bare Co(0001) versus amorphous SiO2 with 4.1 OH per nm², initial uptake of bis(cyclopentadienyl)cobalt after the inhibitor bis(dimethylamino)dimethylsilane (100 Pa; a full layer wherever it stays), precursor at 10 Pa
functional: transition-state theory on rev-vdW-DF2//r2SCAN+rVV10 (no better than guessing on published processes)
remark: this method missed its lab check on sticking probabilities; first steps on ideal surfaces, not a film's selectivity; one patch of a glass that a learned potential made; the slab has a lower form; this approach missed its lab check on selectivity; uptake on Co(0001) may be too high; uptake on SiO2 may be too high
log10 of the uptake rate on Co(0001) over that on SiO2 (150 °C): 29.4
log10 of the uptake rate on Co(0001) over that on SiO2 (250 °C): 24.7